First-principles data

Sb4Se3S3, 2D sheet by r²SCAN (remark: doubtful: it includes the strain energy of another functional's geometry) => E_mix (reference: Sb2S3 and Sb2Se3 sheets of the same type) 7.127 meV per atom
Sb4SeS5, 2D sheet by r²SCAN (remark: doubtful: it includes the strain energy of another functional's geometry) => E_mix (reference: Sb2S3 and Sb2Se3 sheets of the same type) 1.761 meV per atom
Sb2Se2S, 2D sheet by MACE-MPA-0 (machine-learned potential) (remark: doubtful: the cell and its end members may not have kept one structure) => E_mix (reference: Sb2S3 and Sb2Se3 sheets of the same type) 2.909 meV per atom